DFT results

RuAl (space group Pm-3m), free-standing 4.01 nm thick (110) film, 19 atomic layers, 300 K, current along [001]
functional: r2SCAN
remark: not checked against measurements; a slightly lower magnetic state may exist
ballistic conductance normalised to width: 62.7 G₀/nm
ballistic conductance per unit cross-sectional area: 1.21 ×10¹⁵ S/m²
conductance per unit cross section relative to bulk in the ballistic limit: 0.957
electrical conductivity normalized to the bulk value for the same constant relaxation time: 0.820

tantalum phosphide (space group I4₁md, #109), isolated 0.57 nm thick (001) slab, asymmetric slab of 4 atomic layers, ordered F adlayer (9 atoms/nm²) on the Ta-terminated top surface, 300 K, transport along the lower-conductivity in-plane <100> direction
functional: PBEsol + non-self-consistent spin-orbit coupling on rescaled r2SCAN geometries
remark: not checked against measurements
ballistic conductance normalised to width: 2.65 G₀/nm
ballistic conductance per unit cross-sectional area: 0.362 ×10¹⁵ S/m²
conductance per unit cross section relative to bulk in the ballistic limit: 10.1
electrical conductivity normalized to the bulk value for the same constant relaxation time: 6.60

niobium arsenide (space group I4₁md, #109), isolated 0.69 nm thick (100) slab, 4 atomic planes, ordered array of 2.4 Cl adatoms per nm² on the upper surface, at 300 K, current flow in the [001] direction
functional: RPBE on rescaled r2SCAN geometries
remark: not checked against measurements; a slightly lower magnetic state may exist
ballistic conductance normalised to width: 1.43 G₀/nm
ballistic conductance per unit cross-sectional area: 0.159 ×10¹⁵ S/m²
conductance per unit cross section relative to bulk in the ballistic limit: 7.16
electrical conductivity normalized to the bulk value for the same constant relaxation time: 4.75

dinickel silicide (space group Pnma, #62), isolated 0.49 nm thick (100) slab, [001] transport at 300 K, 12-atomic-layer slab with two Ni-terminated surfaces, each cleaved 0.63 Å above the underlying Ni layer
functional: PBEsol on rescaled r2SCAN geometries
remark: not checked against measurements
width-normalised ballistic conductance for a chemical potential shift of -0.2 eV: 4.68 G₀/nm

titanium trialuminide (space group I4/mmm, #139), isolated 1.13 nm thick (101) slab, D0₂₂ structure, 13 atomic layers, Al-terminated on both faces with the cut 0.87 Å above the next Al layer, 300 K, current along [010]
functional: RPBE on rescaled r2SCAN geometries
remark: not checked against measurements
ballistic conductance normalised to width: 6.00 G₀/nm
ballistic conductance per unit cross-sectional area: 0.405 ×10¹⁵ S/m²
conductance per unit cross section relative to bulk in the ballistic limit: 0.754
electrical conductivity normalized to the bulk value for the same constant relaxation time: 0.610

cobalt monosilicide (space group P2₁3, #198), isolated 0.62 nm thick (110) slab, 12 atomic layers, Si-terminated on both faces and cut 0.58 Å above the next Co/Si layer, ordered F adlayer of 3.7 atoms/nm² on the top face, 300 K, current along [11̄0]
functional: RPBE on rescaled r2SCAN geometries
remark: not checked against measurements; functionals differ widely on its moments
ballistic conductance normalised to width: 2.14 G₀/nm
ballistic conductance per unit cross-sectional area: 0.264 ×10¹⁵ S/m²
conductance per unit cross section relative to bulk in the ballistic limit: 3.49
electrical conductivity normalized to the bulk value for the same constant relaxation time: 3.85
ratio of majority-spin to total ballistic conductance: 74 %
ballistic conductance relative to the clean film along the same crystal direction: 0.773

Al1 Cu3 (space group Pmmn, #59), isolated 1.26 nm thick (100) slab, a shorter than b, 6 atomic layers, 300 K, current along [001]
functional: RPBE on rescaled r2SCAN geometries
remark: not checked against measurements
ballistic conductance normalised to width: 13.8 G₀/nm
ballistic conductance per unit cross-sectional area: 0.834 ×10¹⁵ S/m²
conductance per unit cross section relative to bulk in the ballistic limit: 0.891
electrical conductivity normalized to the bulk value for the same constant relaxation time: 0.774

gold (space group Fm3̄m, #225), isolated 0.71 nm thick (111) slab, 3 atomic planes, ordered array of 6.8 F adatoms per nm² on the upper surface, at 300 K, current flow in the [101̄] direction
functional: PBEsol on rescaled r2SCAN geometries
remark: not checked against measurements
ballistic conductance normalised to width: 5.61 G₀/nm
ballistic conductance per unit cross-sectional area: 0.615 ×10¹⁵ S/m²
conductance per unit cross section relative to bulk in the ballistic limit: 0.669
electrical conductivity normalized to the bulk value for the same constant relaxation time: 0.471
ballistic conductance relative to the clean film along the same crystal direction: 0.616

titanium (space group P6₃/mmc, #194), isolated 1.39 nm thick (0001) slab, 6-layer slab at 300 K, current in the [112̄0] direction
functional: RPBE on rescaled r2SCAN geometries
remark: not checked against measurements; functionals differ widely on its moments
ballistic conductance normalised to width: 11.4 G₀/nm
ballistic conductance per unit cross-sectional area: 0.629 ×10¹⁵ S/m²
conductance per unit cross section relative to bulk in the ballistic limit: 1.01
electrical conductivity normalized to the bulk value for the same constant relaxation time: 0.830
ratio of majority-spin to total ballistic conductance: 51 %

osmium monosilicide (space group Pm3̄m, #221), isolated 0.21 nm thick (110) slab, 1 monolayer, 300 K, transport along [001]
functional: PBEsol on rescaled r2SCAN geometries
remark: not checked against measurements
ballistic conductance normalised to width: 4.65 G₀/nm
ballistic conductance per unit cross-sectional area: 1.74 ×10¹⁵ S/m²
conductance per unit cross section relative to bulk in the ballistic limit: 3.90
electrical conductivity normalized to the bulk value for the same constant relaxation time: 2.10
ratio of majority-spin to total ballistic conductance: 36 %

cobalt (space group P6₃/mmc, #194), isolated 1.19 nm thick (0001) slab, 6 atomic planes, ordered array of 9.6 H adatoms per nm² on the upper surface, at 300 K, current flow in the [112̄0] direction
functional: r2SCAN on rescaled PBEsol geometries
remark: not checked against measurements
width-normalised ballistic conductance for a chemical potential shift of -0.2 eV: 11.8 G₀/nm
width-normalised ballistic conductance for a chemical potential shift of -0.1 eV: 11.9 G₀/nm
width-normalised ballistic conductance for a chemical potential shift of +0.1 eV: 13.9 G₀/nm
width-normalised ballistic conductance for a chemical potential shift of +0.2 eV: 14.3 G₀/nm

purple gold (space group Fm3̄m, #225), isolated 0.85 nm thick (110) slab, 4-layer slab at 300 K, current in the [11̄0] direction
functional: RPBE on rescaled r2SCAN geometries
remark: not checked against measurements
ballistic conductance normalised to width: 7.78 G₀/nm
ballistic conductance per unit cross-sectional area: 0.699 ×10¹⁵ S/m²
conductance per unit cross section relative to bulk in the ballistic limit: 1.00
electrical conductivity normalized to the bulk value for the same constant relaxation time: 0.694